Simulation summary

| Crystal | Case | Functional | Remark | Zn 2p3/2 BE (vs. E_vac of the adsorbate-free surface, one-point calibration to experiment) [eV] |
|---|---|---|---|---|
| hydroxylated (0001) surface of wurtzite ZnO with 5.6 bridging OH groups per nm² | surface Zn atom (bonded to 4 O, and to Cl of the adsorbate; 1.1 Å below the adsorbate-free surface's top heavy atom) beside intact adsorbed HfCl4, coverage 0.92 × 10¹⁴ cm⁻² | r²SCAN ΔSCF on r²SCAN+rVV10 geometries | its lab check passed, but had no case like this; the slab has an unscreened polarization field; the slab's own field lowers the top's lines by roughly 0.2 eV against the substrate's; its calibration, in a metal, may not carry over; a bond of the surface opens | 1024.42 |